r²SCAN+rVV10//rev-vdW-DF2 run on reaction Al(CH3)3* → Al(CH3)2* + CH3* on Al-terminated RuAl(100) precovered with 3.1 (Cp) per nm², in-plane cell area 1.61 nm² (remark: the same calculation in rev-vdW-DF2 missed its lab check on clean surfaces' barriers; the barrier may be far too high, as the path may not begin at the reactant's lowest pose; it binds differently on the clean surface; the clean surface's cell may differ in width) finished: ΔEa,app (covered − clean), with gas-phase reference states = 1.58 eV
rev-vdW-DF2 run on HCOOH* → COOH* + H* on EtCp-precovered Ir(111) (1.2 EtCp/nm²), in-plane cell area 1.61 nm² (remark: this method missed its lab check on clean surfaces' barriers; the clean surface's cell may differ in width) finished: ΔEa,app (covered − clean), with gas-phase reference states = 0.03 eV
r²SCAN+rVV10//rev-vdW-DF2 run on reaction H2* → 2 H* on Mo(110) precovered with 1.7 PhMe per nm², in-plane cell area 1.75 nm² (remark: the same calculation in rev-vdW-DF2 missed its lab check on clean surfaces' barriers; the search may have missed a lower arrangement of the layer; the clean surface's cell may differ in width) finished: ΔEa,app (covered − clean), with gas-phase reference states = 0.02 eV
r²SCAN+rVV10//rev-vdW-DF2 run on reaction Ru(Me-amd)2(CO)2* → Ru(Me-amd)(CO)2* + Me-amd* on Ru(0001) precovered with 1.9 Me-amd per nm², 1.59 nm² cell, Me-amd: N,N'-dimethylacetamidinate (remark: the same calculation in rev-vdW-DF2 missed its lab check on clean surfaces' barriers; the clean surface was searched harder than the layer; it binds differently on the clean surface) finished: ΔEa,app (covered − clean), with gas-phase reference states = 1.31 eV